First-principles data

* Si dangling bond (backed by one Ge, one O and one Si) with P in place of the Si near the interface of SiO2 on Si0.5Ge0.5(001) strained to Si, depth in Si$_{0.5}$Ge$_{0.5}$ = 0.7 Å, relative to interface 2: r2SCAN meta-GGA (remark: one site in one model; shallow levels aren't counted) stable charge across the gap of Si0.5Ge0.5 0.00 e